DFT results

With DFT (r2SCAN), we obtain for Pt5AuZn6 (space group Cmmm, orthorhombic) a mean atomic volume of 14.4 Å^3/atom.